bare Si(100), with buckled dimers (p(2×2)), surface Si atom (bonded to 3 Si, and to Hf of the adsorbate; 0.2 Å below the adsorbate-free surface's top heavy atom; one of 2 alike) beside intact adsorbed HfI4, coverage 0.85 per nm² by HSE06 ΔSCF on r²SCAN+rVV10 geometries (remark: its lab check passed, but had no case like this) => core-level Si 2p3/2 binding energy (from the vacuum level of the adsorbate-free surface, calibrated to one measured line) 103.53 eV, core-level Si 2p3/2 binding-energy shift (relative to the substrate's own line) -0.76 eV